First-principles data

HF-mediated Si–N bond cleavage in the Si(NH₂)₃-NHSiH₃ cluster model of SiN_x in water, 3 further explicit waters, etchant at 1 mol/L, associative path by PBE0-D3(BJ)/SMD//B3LYP-D4 (remark: this method missed its lab check; probably overstates the barrier, as another protonated group would leave first; ωB97M-V's Si-N barriers are far below those from measured etch rates) → Gibbs energy barrier at 25 °C (largest rise from the reactants or any minimum reached first) 56.7 kJ/mol, log10 of the Eyring rate per bond in s⁻¹ (25 °C, 1 mol/L of etchant) 2.9
aqueous Ti(OH)₃-OTi(OH)₃ + H₂PO₄⁻ reaction (Ti–O cleavage, TiO₂ cluster model), 3 further explicit waters, etchant at 1 mol/L, a path on which the metal first binds the new group by LC-ωPBE-D3(BJ)/SMD//B3LYP-D4 (remark: this method missed its lab check; the metal has fewer neighbors than in many solids, so may react far more easily than its film; the metal may hold too few waters; ωB97M-V's barriers on metals are below measured ones; forms with a further bridge, which can be much lower, were left out) → Gibbs energy barrier at 25 °C (largest rise from the reactants or any minimum reached first) 56.2 kJ/mol, log10 of the Eyring rate per bond in s⁻¹ (25 °C, 1 mol/L of etchant) 2.9